* Fe7Co (P2/m), -1% uniaxial strain along [010]: MACE-MPA-0 (machine-learned potential) energy relative to the unstrained cell 0.990 meV/atom, uniaxial stress, positive in tension -2.659 GPa
* C2CoCu (Amm2), at 4.5 GPa: SevenNet-0 (machine-learned potential) (remark: doubtful: it relaxed to a cell whose proportions differ from the given one's by over 8%) volume 7 Å³ per atom
* C2Hf3N6Nb5 (Amm2), +2% biaxial strain parallel to (001): DFT (PBE) density of states within about 0.4 eV of the Fermi level 0.373 states/eV per atom, mean in-plane stress, positive in tension 9.600 GPa
* CoIn3Tm8 (P63mc): DFT (PBE) formation energy -0.4 eV per atom